Computed values

r²SCAN+rVV10 predicts that the reaction Si-H* + B(OiPr)3 → Si-B(OiPr)2* + iPrOH (ligand exchange on a hydrogen-ended surface) on H-terminated Si(100)-(2×1) with one H per dimer atom (simulation box cross-sectional area: 1.18 nm2) has a zero-point correction to the activation barrier (from the adsorbed state) of 0.01 eV, a zero-point correction to the transition-state energy (relative to the separated reactants) of 0.01 eV, a zero-point correction to the adsorption energy before reaction of 0.00 eV and a zero-point correction to the reaction energy (from the separated reactants to the separated products) of 0.05 eV.